Simulation summary

With LC-ωPBE-D3(BJ)/SMD//B3LYP-D4, we obtain for the reaction of the F⁻ anion with the silicon nitride model compound Si(OH)3-NHSiH3 to break the Si–N bond under aqueous conditions (associative pathway, 6 additional explicit waters, etchant concentration 1 mol/L) (remark: this method missed its lab check; ωB97M-V's Si-N barriers are far below those from measured etch rates) an effective activation Gibbs energy at 25 °C (maximum rise above the lowest preceding minimum, reactants included) of 47.9 kJ mol⁻¹ and a log10 of the reaction rate per bond in 1/s from the Eyring equation at 25 °C with 1 M etchant of 4.4.
With r2SCAN-D4/SMD//B3LYP-D4, we obtain for H2O2-induced Si–Ge bond oxidation with F⁻ participation in aqueous medium for a cluster mimicking SiGe (Si(GeH3)2(OH)-GeH3) (extra explicit H2O: 3, etchant: 1 M and preassociated, oxidation: multistep) (remark: this method missed its lab check; the change with temperature is unreliable; ωB97M-V's barriers for Ge and SiGe are far above those from measured etch rates) a lg(k/s⁻¹) per bond from Eyring theory at 80 °C and c(preassociated etchant) = 1 mol/L of 3.5.